crystal	space group	system	observed	functional	remark	result
BaLa2CuO5	P4/mbm	-	saturation moment per atom 0.95 μB (La 422-phase, tetragonal P4/mbm, per Cu atom)	r2SCAN	the magnetic order is undecided	largest atomic magnetic moment 0.61 μ_B; saturation magnetic polarisation J_s 0.08 T; energy gain of the FM state over the most stable alternative spin configuration 0.0 meV per magnetic atom
Te4O11F2	C2, #5	-	-	r2SCAN	-	volume per atom 11.4 A^3/atom
Ti2TaO6	P42/mnm	-	-	r2SCAN	-	largest atomic magnetic moment 0.34 μ_B; saturation magnetic polarisation J_s 0.12 T; magnitude of the spin polarization at the Fermi level 100 %; energy gain of the FM state over the most stable alternative spin configuration 4 meV per magnetic atom
Zn(HSeO3)2·2H2O	P21/c, #14	-	-	r²SCAN+rVV10	-	net magnetization 0.00 Bohr magnetons per atom
GaTeI	Pmn21, #31	-	-	PBE	-	theoretical E_gap 1.50 eV
Mn4TaS8	R3m, #160	double counting: fixed, kelvin: 600	-	PBEsol+DMFT at 600 K with a fixed double counting	-	smaller of the magnetic-ion shares of the valence and conduction band edge states in DMFT, taken as 0 when no gap exists or a wide band sets it 0.0 %; average long-lived magnetic moment of the Mn atoms from DMFT 3.9 μ_B
Ti4Fe3CoH	I4mm	-	-	r2SCAN	-	crystal density 6.37 g cm⁻³; energy above the lowest-energy combination of other phases 58 meV atom⁻¹; cohesion energy 4.69 eV atom⁻¹; DOS at E_F 0.44 per eV per atom
Mg2ZrCl2F6	C2/m, #12	-	-	r2SCAN	-	net magnetization 0.00 Bohr magnetons per atom